{"compound": "Be4Se3S", "space_group": "I4mm", "method": "rVV10", "hole mass (harmonic mean over directions) [m_e]": 0.504, "shear modulus (Hill average) [GPa]": 21.33, "Young's modulus (Hill average) [GPa]": 52.01, "highest zone-centre vibration of the computed cell [cm⁻¹]": 617.2, "energy of mixing from BeSe and BeS in the P4/nmm structure [meV/atom]": 3.496, "Poisson's ratio (Hill average)": 0.219}
{"compound": "LuNbN2", "space_group": "P6_3/mmc", "method": "r2SCAN", "hole mass (harmonic mean over directions) [m_e]": 0.070}
{"compound": "ordered AlAs0.2Sb0.8", "space_group": "I-4", "method": "mBJ", "hole mass (harmonic mean over directions) [m_e]": 0.246}
{"compound": "YBiO2S", "space_group": "P3m1", "method": "PBEsol", "hole mass (harmonic mean over directions) [m_e]": 0.634, "shear modulus (Hill average) [GPa]": 53.85, "Young's modulus (Hill average) [GPa]": 140.1, "elastic constant C11 [GPa]": 176.7, "elastic constant C12 [GPa]": 87.58}